Computed values

1. monoclinic Cu4 Ni3 (C2/m, #12): PET-OMat-S (machine-learned potential) modulus of rigidity (Hill average) 71.51 GPa, isotropic Young's modulus in the Voigt–Reuss–Hill (VRH) scheme 188.4 GPa, polycrystalline Poisson's ratio ν (Hill average) 0.318, longitudinal sound speed in the polycrystalline material 5.431 km/s, transverse elastic wave velocity in the polycrystal 2.808 km/s, Debye temperature (elastic) 417.7 K
2. monoclinic Cu1 Ru1 Sr2 Zn6 (C2/m, #12): PBEsol+DMFT theoretical E_gap 0.00 eV
3. orthorhombic Ru1 Ta5 (Cmmm, #65), (010) surface plane, 13.7 Å film: DFT (PBEsol) theoretical E_gap 0.00 eV
4. tetragonal Fe1 Ni1 Zn2 (P4/mmm, #123), point defect Pd_Ni, 1 in 8: r2SCAN meta-GGA lattice parameter a 2.625 Å, length of lattice vector c 7.133 Å, mean dopant–neighbour distance over the 12 closest atoms 2.594 Å, relative change in mean atomic volume 1.413 %